Computed values

With r²SCAN+rVV10, we obtain for tetragonal Sr4BiAsO (space group I4mm, No. 107) an electrons per atom (filled shells, Bi 6s) of 1.8, a band centre from the valence band top (filled shells, Bi 6s) of -9.65 eV, an electrons per atom (filled shells, Bi 6p) of 5.0, a band centre from the valence band top (filled shells, Bi 6p) of -1.09 eV, an electrons per atom (filled shells, As 4s) of 1.8 and a band centre from the valence band top (filled shells, As 4s) of -9.20 eV.